Computed values

Calculations on Ir2Sn (space group Pnma) with r2SCAN meta-GGA yield an a of 5.683 Å, a lattice constant b of 4.107 Å, a lattice parameter c of 8.244 Å, a mass per unit volume of 17.37 g/cm³ and an average nearest-neighbor distance of 2.686 Å.
Calculations on BaCaCu8P4 (space group C2/m) with r2SCAN meta-GGA yield an a of 7.862 Å, a lattice constant b of 7.992 Å, a lattice parameter c of 7.549 Å, a mass per unit volume of 5.869 g/cm³, an average nearest-neighbor distance of 2.417 Å and a ∠(a, c) of the conventional cell of 105.0 °.
With r2SCAN meta-GGA, we obtain for Ti3W3Al2C4 (space group P3m1) (-1.6% uniaxial strain along [0001]) an a of 3.019 Å, a lattice parameter c of 18.41 Å, a mass per unit volume of 9.108 g/cm³, an average nearest-neighbor distance of 2.220 Å, a min. W–1NN distance of 2.104 Å and a maximum distance from W to its first-shell neighbors of 2.124 Å.
Calculations on Sr2AuBiO6 (space group C2/m) with r2SCAN meta-GGA yield an a of 11.38 Å, a lattice constant b of 5.598 Å, a lattice parameter c of 5.162 Å, a mass per unit volume of 7.389 g/cm³, an average nearest-neighbor distance of 2.101 Å and a ∠(a, c) of the conventional cell of 112.3 °.